Computed values

Crystal  Case  Method  Remark  Result
cleavage of the Ti–O bond by H₃PO₄ in water for the TiF₃-OTi(OH)₃ cluster model of TiO₂  3 additional explicit H₂O, etchant at 1 mol L⁻¹, path starting with binding of the new group at the metal center  ωB97M-V/C-PCM//B3LYP-D4  this method missed its lab check; the metal has fewer neighbors than in many solids, so may react far more easily than its film; the metal may hold too few waters; ωB97M-V's barriers on metals are below measured ones; forms with a further bridge, which can be much lower, were left out  largest free energy barrier at 25 °C measured from the reactants or any preceding minimum 44.2 kJ/mol; base-10 logarithm of the per-bond Eyring rate in s⁻¹ at 25 °C and an etchant concentration of 1 mol L⁻¹ 5.0
HF₂⁻-induced splitting of Si(OSiH₃)₂(OCH₃)-OSiH₃ (SiO₂ model cluster) at its Si–O bond under aqueous conditions  extra explicit waters: 3, etchant: 1 M, mechanism: associative  r2SCAN-D4/SMD//B3LYP-D4  this method missed its lab check  largest free energy barrier at 25 °C measured from the reactants or any preceding minimum 56.1 kJ/mol; base-10 logarithm of the per-bond Eyring rate in s⁻¹ at 25 °C and an etchant concentration of 1 mol L⁻¹ 3.0
Si–H oxidation in Si(GeH₃)₂(OH)–H (SiGe cluster model) by H₂O₂(aq)  explicit solvation by 3 extra waters, 1 molar etchant, oxidation in more than one elementary step  r2SCAN-D4/SMD//B3LYP-D4  this method missed its lab check  largest free energy barrier at 25 °C measured from the reactants or any preceding minimum 71.2 kJ/mol; base-10 logarithm of the per-bond Eyring rate in s⁻¹ at 25 °C and an etchant concentration of 1 mol L⁻¹ 0.3
aqueous cleavage of the Si-O bond of Si(OH)3-OH by acetic acid  extra explicit waters: 3, etchant: 1 M, mechanism: associative  r2SCAN-D4/SMD//B3LYP-D4  this method missed its lab check  largest free energy barrier at 25 °C measured from the reactants or any preceding minimum 60.7 kJ/mol; base-10 logarithm of the per-bond Eyring rate in s⁻¹ at 25 °C and an etchant concentration of 1 mol L⁻¹ 2.2
aqueous-phase H₃O⁺-promoted hydrolysis of the Si–O linkage in Si(OCH₃)₂(CH₂CH₂CH₃)-OCH₃  extra explicit waters: 3, etchant: 1 M, mechanism: associative  LC-ωPBE-D3(BJ)/SMD//B3LYP-D4  this method missed its lab check; probably too high, as the hydronium must stay beside the bond  largest free energy barrier at 25 °C measured from the reactants or any preceding minimum 88.8 kJ/mol; base-10 logarithm of the per-bond Eyring rate in s⁻¹ at 25 °C and an etchant concentration of 1 mol L⁻¹ -2.8
wet-etch step in which aqueous HF₂⁻ cleaves SiH₃-H at the Si-H bond  extra explicit waters: 3, etchant: 1 M, mechanism: associative  r2SCAN-D4/SMD//B3LYP-D4  this method missed its lab check  largest free energy barrier at 25 °C measured from the reactants or any preceding minimum 68.5 kJ/mol; base-10 logarithm of the per-bond Eyring rate in s⁻¹ at 25 °C and an etchant concentration of 1 mol L⁻¹ 0.8
the aqueous cleavage of the Si-O bond of SiF2-O in the ring SiF2O(SiH2O) (a cluster model of strained SiO2) by F⁻  3 further explicit waters, etchant at 1 mol/L, associative path  DLPNO-CCSD(T)/CBS//B3LYP-D4 plus ωB97M-V/SMD solvation  this method missed its lab check; rough, as its top isn't a saddle  largest free energy barrier at 25 °C measured from the reactants or any preceding minimum 41.2 kJ/mol; base-10 logarithm of the per-bond Eyring rate in s⁻¹ at 25 °C and an etchant concentration of 1 mol L⁻¹ 5.6
H₂O₂-mediated In–O bond scission in the In₂O₃ model cluster In(OH)F(H₂O)-OIn(OH)₂(H₂O) in water without cleavage of the etchant's O–O bond  3 additional explicit H₂O, etchant at 1 mol L⁻¹, path starting with binding of the new group at the metal center  ωB97M-V/SMD//B3LYP-D4  this method missed its lab check; the metal has fewer neighbors than in many solids, so may react far more easily than its film; the metal may hold too few waters; ωB97M-V's barriers on metals are below measured ones; forms with a further bridge, which can be much lower, were left out  largest free energy barrier at 25 °C measured from the reactants or any preceding minimum 53.3 kJ/mol; base-10 logarithm of the per-bond Eyring rate in s⁻¹ at 25 °C and an etchant concentration of 1 mol L⁻¹ 3.4
the aqueous cleavage of the Si-B bond of Si(OH)3-BH3⁻ (a cluster model of boron-doped silicon) by HF  3 further explicit waters, etchant at 1 mol/L, direct path with no adduct  ωB97M-V/SMD//B3LYP-D4  this method missed its lab check  largest free energy barrier at 25 °C measured from the reactants or any preceding minimum 78.3 kJ/mol; base-10 logarithm of the per-bond Eyring rate in s⁻¹ at 25 °C and an etchant concentration of 1 mol L⁻¹ -0.9; dilute-limit log k at 25 °C (k = second-order Eyring rate constant per bond in M⁻¹ s⁻¹) -0.9
the aqueous cleavage of the Si-N bond of SiF3-N(SiH3)2 (a cluster model of silicon nitride) by HF2⁻  3 further explicit waters, etchant at 1 mol/L, an alternative to the lowest path found, associative path  LC-ωPBE-D3(BJ)/SMD//B3LYP-D4  this method missed its lab check; rough, as a constrained structure stands in for a saddle; ωB97M-V's Si-N barriers are far below those from measured etch rates  largest free energy barrier at 25 °C measured from the reactants or any preceding minimum 36.9 kJ/mol
rupture of the Si–H bond in SiHF₂-H on reaction with F⁻ in aqueous medium  extra explicit waters: 3, etchant: 1 M, mechanism: associative  PBE0-D3(BJ)/SMD//B3LYP-D4  this method missed its lab check  largest free energy barrier at 25 °C measured from the reactants or any preceding minimum 84.4 kJ/mol; base-10 logarithm of the per-bond Eyring rate in s⁻¹ at 25 °C and an etchant concentration of 1 mol L⁻¹ -2.0
Si–Si bond rupture in aqueous medium with OH⁻ as the etching species (silicon represented by the cluster Si(SiH₃)(OH)F–SiH₃)  extra explicit waters: 3, etchant: 1 M, mechanism: associative  ωB97M-V/C-PCM//B3LYP-D4  this method missed its lab check  largest free energy barrier at 25 °C measured from the reactants or any preceding minimum 36.8 kJ/mol; base-10 logarithm of the per-bond Eyring rate in s⁻¹ at 25 °C and an etchant concentration of 1 mol L⁻¹ 6.3
Si–N bond cleavage in Si(OH)₃-NH₂ (silicon nitride cluster model) via acid hydrolysis with aqueous H₃O⁺  2 additional explicit water molecules, 1 M etchant, associative pathway, not the lowest path found  DLPNO-CCSD(T)/CBS//B3LYP-D4 plus ωB97M-V/SMD solvation  this method missed its lab check; ωB97M-V's Si-N barriers are far below those from measured etch rates  largest free energy barrier at 25 °C measured from the reactants or any preceding minimum 42.1 kJ/mol
water-induced Si–Si bond scission in the SiH₂(OH)-SiH₂F cluster model of silicon in aqueous solution  in neat water with 3 additional explicit waters, associative route  ωB97M-V/C-PCM//B3LYP-D4  this method missed its lab check  largest free energy barrier at 25 °C measured from the reactants or any preceding minimum 108.4 kJ/mol; log10(k_Eyring/s⁻¹) per bond at 25 °C in pure water -6.2
Si-O bond cleavage in Si(OH)₃-OH by NH₃ in aqueous solution  extra explicit waters: 3, etchant: 1 M, mechanism: associative  PBE0-D3(BJ)/SMD//B3LYP-D4  this method missed its lab check  largest free energy barrier at 25 °C measured from the reactants or any preceding minimum 103.5 kJ/mol; base-10 logarithm of the per-bond Eyring rate in s⁻¹ at 25 °C and an etchant concentration of 1 mol L⁻¹ -5.3
Si–C bond cleavage in the SiC or SiCO cluster model Si(OH)₃-CH₂SiH₃ by HF in aqueous solution  no further explicit waters, etchant at 1 mol/L, an alternative to the lowest path found, direct path with no adduct  ωB97M-V/C-PCM//B3LYP-D4  this method missed its lab check  largest free energy barrier at 25 °C measured from the reactants or any preceding minimum 164.1 kJ/mol
aqueous-phase reaction in which HO₂⁻ oxidizes the Ge-Ge bond of the germanium model cluster GeH(GeH₃)(OH)-GeH₃  3 additional explicit waters, etchant concentration 1 mol L⁻¹, via a stepwise oxidation mechanism, not the lowest route located  PBE0-D3(BJ)/SMD//B3LYP-D4  this method missed its lab check; rough, as a constrained structure stands in for a saddle; ωB97M-V's barriers for Ge and SiGe are far above those from measured etch rates  largest free energy barrier at 25 °C measured from the reactants or any preceding minimum 74.2 kJ/mol
aqueous cleavage of the Si-O bond of Si(CH2Cl)(OH)2-OSiH3 (a cluster model of a low-k film or a silane's monolayer) by OH⁻  extra explicit waters: 3, etchant: 1 M, mechanism: associative  ωB97M-V/SMD//B3LYP-D4  this method missed its lab check  largest free energy barrier at 25 °C measured from the reactants or any preceding minimum 54.0 kJ/mol; base-10 logarithm of the per-bond Eyring rate in s⁻¹ at 25 °C and an etchant concentration of 1 mol L⁻¹ 3.3; dilute-limit log k at 25 °C (k = second-order Eyring rate constant per bond in M⁻¹ s⁻¹) 5.6
aqueous cleavage of the In-O bond of In(OH)2(H2O)-OGa(OH)2(H2O) (a cluster model of an oxide of In, Ga, Zn or Sn, such as IGZO or ITO) by HF  3 additional explicit H₂O, etchant at 1 mol L⁻¹, path starting with binding of the new group at the metal center  ωB97M-V/SMD//B3LYP-D4  this method missed its lab check; the metal has fewer neighbors than in many solids, so may react far more easily than its film; the metal may hold too few waters; ωB97M-V's barriers on metals are below measured ones; forms with a further bridge, which can be much lower, were left out  largest free energy barrier at 25 °C measured from the reactants or any preceding minimum 42.0 kJ/mol; base-10 logarithm of the per-bond Eyring rate in s⁻¹ at 25 °C and an etchant concentration of 1 mol L⁻¹ 5.4
aqueous-phase Si–F bond scission in Si(OH)₃-F by water (aided by HF)  3 additional explicit water molecules, 1 M etchant, associative pathway, not the lowest path found  r2SCAN-D4/SMD//B3LYP-D4  this method missed its lab check  largest free energy barrier at 25 °C measured from the reactants or any preceding minimum 74.3 kJ/mol
the aqueous cleavage of the Ge-Si bond of Ge(SiH3)(OH)2-SiH3 (a cluster model of SiGe) by two HF  3 further explicit waters, etchant at 1 mol/L, its parts already together, an alternative to the lowest path found, associative path  ωB97M-V/SMD//B3LYP-D4  this method missed its lab check; ωB97M-V's barriers for Ge and SiGe are far above those from measured etch rates  largest free energy barrier at 25 °C measured from the reactants or any preceding minimum 152.2 kJ/mol
rupture of the silicon–carbon bond of the low-k organosilicate model compound SiF₃-CH₃ by the F⁻ anion in an aqueous medium  extra explicit waters: 4, etchant: 1 M, mechanism: associative  ωB97M-V/C-PCM//B3LYP-D4  this method missed its lab check  largest free energy barrier at 25 °C measured from the reactants or any preceding minimum 121.4 kJ/mol; base-10 logarithm of the per-bond Eyring rate in s⁻¹ at 25 °C and an etchant concentration of 1 mol L⁻¹ -8.5
Si–Si bond rupture in aqueous medium with HF as the etching species (silicon represented by the cluster Si(SiH₃)₃–SiH₃)  1 M etchant, 3 more waters treated explicitly, direct channel with no intermediate adduct, distinct from the lowest-lying path found  ωB97M-V/SMD//B3LYP-D4  this method missed its lab check  largest free energy barrier at 25 °C measured from the reactants or any preceding minimum 148.6 kJ/mol
the aqueous cleavage of the Ta-O bond of TaO(OH)2-OTaO(OH)2 (a cluster model of Ta2O5) by acid hydrolysis with H3O⁺  1 further explicit water, etchant at 1 mol/L, hydrolysis  LC-ωPBE-D3(BJ)/SMD//B3LYP-D4  this method missed its lab check; rough, as its top isn't a saddle; the metal has fewer neighbors than in many solids, so may react far more easily than its film; the metal may hold too few waters; with so few waters the separated reactants lie too high, so the etchant seems too reactive; ωB97M-V's barriers on metals are below measured ones; forms with a further bridge, which can be much lower, were left out  largest free energy barrier at 25 °C measured from the reactants or any preceding minimum 59.9 kJ/mol; base-10 logarithm of the per-bond Eyring rate in s⁻¹ at 25 °C and an etchant concentration of 1 mol L⁻¹ 2.3
the aqueous cleavage of the Si-N bond of Si(NH2)2F-NHSiH3 (a cluster model of silicon nitride) by water  6 further explicit waters, in pure water, an alternative to the lowest path found, associative path  ωB97M-V/SMD//B3LYP-D4  this method missed its lab check; ωB97M-V's Si-N barriers are far below those from measured etch rates  largest free energy barrier at 25 °C measured from the reactants or any preceding minimum 64.9 kJ/mol
the aqueous cleavage of the Ti-N bond of Ti(OH)3-NH2 (a cluster model of the oxidised surface of a nitride of Ti) by H3PO4  3 further explicit waters, etchant at 1 mol/L, an alternative to the lowest path found, a path on which the metal first binds the new group  LC-ωPBE-D3(BJ)/SMD//B3LYP-D4  this method missed its lab check; the metal has fewer neighbors than in many solids, so may react far more easily than its film; the metal may hold too few waters; ωB97M-V's barriers on metals are below measured ones  largest free energy barrier at 25 °C measured from the reactants or any preceding minimum 56.0 kJ/mol
aqueous cleavage of the Hf-O bond of Hf(OH)3-OY(OH)2(H2O) (a cluster model of doped or mixed HfO2) by water  hydrolysis pathway, in pure water, 3 extra water molecules treated explicitly  r2SCAN-D4/SMD//B3LYP-D4  this method missed its lab check; the metal has fewer neighbors than in many solids, so may react far more easily than its film; the metal may hold too few waters; ωB97M-V's barriers on metals are below measured ones; forms with a further bridge, which can be much lower, were left out  largest free energy barrier at 25 °C measured from the reactants or any preceding minimum 53.7 kJ/mol; log10(k_Eyring/s⁻¹) per bond at 25 °C in pure water 3.4
Hf-O bond breaking by HF(aq) plus H₃O⁺(aq) in HfO₂ modeled as a Hf(OH)₃-OHf(OH)₃ cluster  extra explicit H2O: 3, etchant: 1 mol/L, preassociated, pathway: metal binds incoming ligand first  PBE0-D3(BJ)/SMD//B3LYP-D4  this method missed its lab check; the metal has fewer neighbors than in many solids, so may react far more easily than its film; the metal may hold too few waters; ωB97M-V's barriers on metals are below measured ones; forms with a further bridge, which can be much lower, were left out  largest free energy barrier at 25 °C measured from the reactants or any preceding minimum 60.7 kJ/mol; log10 of the Eyring rate constant per bond (s⁻¹) at 25 °C and 1 M preassociated etchant 2.2
the aqueous cleavage of the Ge-O bond of GeH(GeH3)2-OH (a cluster model of germanium) by H3PO4  3 further explicit waters, etchant at 1 mol/L, an alternative to the lowest path found, direct path with no adduct  LC-ωPBE-D3(BJ)/SMD//B3LYP-D4  this method missed its lab check; rough, as a constrained structure stands in for a saddle  largest free energy barrier at 25 °C measured from the reactants or any preceding minimum 56.2 kJ/mol
aqueous cleavage of the Si-Br bond of Si(SiH3)3-Br (a cluster model of silicon after a halogen's etch) by water (helped by F⁻)  extra explicit waters: 3, etchant: 1 M, mechanism: associative  LC-ωPBE-D3(BJ)/SMD//B3LYP-D4  this method missed its lab check; rough, as its top isn't a saddle  largest free energy barrier at 25 °C measured from the reactants or any preceding minimum 31.0 kJ/mol; base-10 logarithm of the per-bond Eyring rate in s⁻¹ at 25 °C and an etchant concentration of 1 mol L⁻¹ 7.4
aqueous cleavage of the Si-H bond of Si(SiH3)3-H (a cluster model of silicon) by acid hydrolysis with H3O⁺  direct reaction in 1 M etchant without forming an adduct, 3 extra explicit solvent waters  PBE0-D3(BJ)/SMD//B3LYP-D4  this method missed its lab check; probably too high, as the hydronium must stay beside the bond  largest free energy barrier at 25 °C measured from the reactants or any preceding minimum 130.6 kJ/mol; base-10 logarithm of the per-bond Eyring rate in s⁻¹ at 25 °C and an etchant concentration of 1 mol L⁻¹ -10.1
aqueous-phase H₃O⁺-promoted hydrolysis of the Si–O linkage in Si(OCH₂CH₃)₃-OCH₂CH₃  3 additional explicit water molecules, 1 M etchant, associative pathway, not the lowest path found  ωB97M-V/SMD//B3LYP-D4  this method missed its lab check; probably too high, as the hydronium must stay beside the bond  largest free energy barrier at 25 °C measured from the reactants or any preceding minimum 78.6 kJ/mol